First-principles data

Within DFT-r2SCAN, Pd9Ti2Ca in No. 123 is found to have a volume of 15.5 Å³ per atom. Within DFT-r2SCAN, Al3Ag2La2 in No. 12 is found to have a states at the Fermi level per eV per atom of its element (La 5d) of 0.85, a states at the Fermi level per eV per atom of its element (La 4f) of 0.085, a states at the Fermi level per eV per atom of its element (Ag 4d) of 0.067 and a states at the Fermi level per eV per atom of its element (Al 3p) of 0.47.